Computed values

Q: What does r2SCAN+rVV10 give for CdBeBr4 in P-42c, No. 112?
A: The in-plane electron effective mass m*ab is 0.34 m_e and the electron effective mass me* along the c direction is 0.32 m_e.

Task: estimate the r²SCAN result for Sr2CaGeO in P4/mmm, No. 123.
Answer: real permittivity ε′ at 633 nm 8.9 and dielectric loss factor ε″ at 633 nm wavelength 8.8

Task: estimate the r²SCAN result for CuMg2TeO6 in P1, No. 1.
Answer: atomic volume 10.7 Å^3/atom

Task: estimate the r²SCAN result for Pd6CuAl in P4/mmm, No. 123.
Answer: mean atoms-in-molecules (AIM) charge on Pd -0.36 e, mean atoms-in-molecules (AIM) charge on Cu 0.30 e and mean atoms-in-molecules (AIM) charge on Al 1.83 e

Task: estimate the r²SCAN result for BaBi7Ti6O24 in P1, No. 1.
Answer: pressure derivative of the band gap -24.2 meV/GPa, computed V(dE_g/dV) 2.02 eV, computed aV (lowest direct gap) 0.79 eV and bulk modulus B 83.8 GPa

Q: What does r²SCAN give for Cu4AgAu5 in P4/mmm, No. 123?
A: The ⟨ε2^inter⟩ (800–2500 nm) is 8.2.

Q: What does r²SCAN give for HfTiCr4 in F-43m?
A: The free-carrier plasma frequency is 4.15 eV, the √⟨v_F²⟩ is 4.37 ×10⁵ m/s and the ρλ is 13.2 ×10⁻¹⁶ Ω m².

Task: estimate the r2SCAN + SOC result for ordered Rb0.5K1.5NaAs in P3m1, No. 156.
Answer: spin-orbit-induced spin splitting in the valence band 0.00 meV and spin splitting ΔCB 0.00 meV

Task: estimate the r²SCAN result for CoNiPt2 in Pmmm, No. 47.
Answer: nearest-neighbour Co–Pt distance 2.64 Å and nearest-neighbour Ni–Pt distance 2.64 Å

Task: estimate the r²SCAN result for YCo4B in P6/mmm, No. 191.
Answer: free-carrier plasma frequency 3.29 eV, √⟨v_F²⟩ 3.01 ×10⁵ m/s, ρλ 16.2 ×10⁻¹⁶ Ω m², ωp,min 2.86 eV, max. plasma freq. 4.03 eV and resistivity scaling figure of merit ρλ for the best axis 14.4 ×10⁻¹⁶ Ω m²

Task: estimate the r²SCAN result for BiGaO4 in Cmmm, No. 65.
Answer: nearest-neighbour Ga–O distance 1.97 Å and nearest-neighbour Bi–O distance 2.07 Å

Task: estimate the r²SCAN result for ordered LaNiGe0.5Si0.5 in P4mm, No. 99.
Answer: number of 4s electrons per germanium atom in filled states 1.4, germanium 4s band centre (filled states only, Fermi level at zero) -8.84 eV, number of 4p electrons per germanium atom in filled states 3.0, germanium 4p band centre (filled states only, Fermi level at zero) -2.77 eV, number of 3p electrons per silicon atom in filled states 3.0 and silicon 3p band centre (filled states only, Fermi level at zero) -2.89 eV

Q: What does HSE give for ZnMo2O4 in Fd-3m?
A: The computed Eg (direct) is 2.48 eV.

Task: estimate the r²SCAN result for Ca3CoIn3Sn2 in P-62m.
Answer: nearest-neighbour Co–In distance 2.73 Å, nearest-neighbour Ca–Co distance 3.12 Å and nearest-neighbour In–Sn distance 3.17 Å

Task: estimate the r²SCAN result for Cm2WN4 in Fddd, No. 70.
Answer: effective electron mass in the a direction 0.28 m_e, electron mass parallel to the b-axis 0.47 m_e and electron effective mass me* along the c direction 0.56 m_e

Q: What does r²SCAN give for Rb3(O2)F2 in Immm, No. 71?
A: The density-of-states mass of conduction electrons is 17 m_e, the CB effective density of states at 300 K is 1.7e+21 per cm³, the splitting between the lowest CB and the next like-spin CB is 2.79 eV, the energy offset to the CBM of the other spin channel is 2.77 eV, the hole effective mass mp* is 8.4 m_e and the density-of-states mass md* for holes is 12 m_e.

Q: What does r2SCAN shifted to the HSE06 gap give for RbSrTaO4 in P21/m?
A: The direct absorption onset at α = 1 μm⁻¹ is 5.97 eV, the computed absorption edge offset above Eg is 0.43 eV, the direct absorption onset at α = 10 μm⁻¹ is 7.18 eV, the direct absorption coefficient at 589 nm is 0.00 per μm and the maximum theoretical PV efficiency for a 0.5-micrometer-thick absorber (direct absorption only) is 0.0 %.

Q: What does r2SCAN+rVV10 give for K2Na2HgP2 in R-3m, No. 166?
A: The conduction-band effective mass is 0.65 m_e.

Q: What does r²SCAN give for Ba3(PO4)2 (barium orthophosphate) in P21/c, No. 14?
A: The bulk/shear modulus ratio is 2.44, the compressional wave velocity is 3.41 km/s, the transverse acoustic velocity is 1.76 km/s, the average sound speed v_avg is 1.97 km/s, the characteristic Debye temperature Θ is 215 K and the glass limit of κ_lat is 0.52 W/(m·K).

Q: What does r²SCAN give for Co2GaGe2 in P-3m1, No. 164?
A: The CIE L* is 74, the CIE a* is 1, the yellowness (b*) is 5 and the CIELAB chroma is 5.

Task: estimate the r²SCAN result for Co3Ga4 in R-3m (remark: metallic, and in good metals electrons carry most of the heat).
Answer: bulk/shear modulus ratio 1.86, compressional wave velocity 5.39 km/s, transverse acoustic velocity 3.02 km/s, average sound speed v_avg 3.36 km/s, characteristic Debye temperature Θ 427 K and glass limit of κ_lat 1.2 W/(m·K)

Q: What does r²SCAN give for Ta5W5Mo2 in C2/m, No. 12?
A: The DOS(EF) (with SOC) is 0.51 per eV per atom.

Q: What does r2SCAN+rVV10 give for SrCl6F2 in P-1, No. 2?
A: The E_hull is 106 meV atom⁻¹, the atomisation energy per atom is 2.75 eV atom⁻¹ and the crystal density is 2.58 g/cm3.

Task: estimate the r²SCAN result for LaMnC2 in Amm2, No. 38.
Answer: atomic volume 14.6 Å^3/atom